formula  space group  case  functional  E(+1/-1) - E_VBM [eV]  E_CBM - E(+1/-1) [eV]
GeI6K2O18  R-3, No. 148  hydrogen in an interstitial position  r²SCAN with HSE06 band edges  2.79  1.74